Computed values

K2LiInAs2 (Cmce), C on As's site, site 8e at 0.25 0.4 0.25 by DD-RSH-CAM => transition level above valence band (+1/0) 0.46 eV, transition level below conduction band (+1/0) 1.26 eV, transition level above valence band (0/-1) 1.03 eV, transition level below conduction band (0/-1) 0.70 eV
SrAg0.25Cu0.75As (P63/mmc), random alloy by r²SCAN => volume 23.0 Å³ per atom
rhombohedral Ge4TeSe3 (#160), N replacing Se (NSe), under the most favorable growth conditions for the defect by r2SCAN+rVV10 with HSE06 band edges => formation energy with Fermi level in mid gap 2.49 eV
(001)-oriented monoclinic SbTeSe3 surface (#11), Te-terminated, with Se beneath and, on the other side, Se-terminated, with Se and Sb beneath by r2SCAN+rVV10 => mean tensile surface stress averaged over directions 0.5 N/m